With PBEsol, we obtain for Fe₂Pd₃Ni (C2/m) a net magnetization of 1.3 μB per atom.

With MS-PBEl, we obtain for Mn₂Pd₃Al (P4mm) (↑↓↑↓ spin stacking of (001) planes) a net magnetization of 0.0 μB per atom.